Simulation summary

Crystal & Symmetry & Theory & Minimum Zn–neighbor distance d$_{min}$ [Å] \\
\hline
ordered Mg$_{0.5}$Zn$_{0.5}$O & Cm & PBE & 1.995 \\
MgZn2 & C2/m & PBE & 2.698 \\
Mg3ZnO4 & P21/m & PBE & 2.161 \\